compound & space group & case & method & remark & result \\
\hline
4H-SiC & P63mc & vacancy of Si next to interstitial F, 4H polytype, charge 0, spin 3/2, on the hexagonal site of Si, about Cs symmetry, nucleus: F with 1 C at 1.44 Å, part of the defect, 2.45 Å from the atom with the most spin & HSE & a state with opposed spins is lower; not HSE06's ground state; in a test radical the isotropic part was over 25% off the all-electron value & isotropic ¹⁹F hyperfine coupling a 359 MHz; axial ¹⁹F hyperfine coupling b (A∥ = a + 2b) -17.3 MHz \\
monoclinic HfO$_2$ & - & substitutional C on the O site next to substitutional F on the O site (C$_\text{O}$–F$_\text{O}$), charge +2, spin 1/2, on the O site with 3 Hf at a mean 2.08 Å and the O site with 3 Hf at a mean 2.08 Å, about C1 symmetry, nucleus: F with 3 Hf at 2.15 to 2.25 Å, part of the defect, 2.74 Å from the atom with the most spin & DD-PBE0 on HSE06 geometries & - & isotropic ¹⁹F hyperfine coupling a 68.7 MHz; axial ¹⁹F hyperfine coupling b (A∥ = a + 2b) 17.0 MHz; net spin on the atom (in its Voronoi cell) 0.014 electrons \\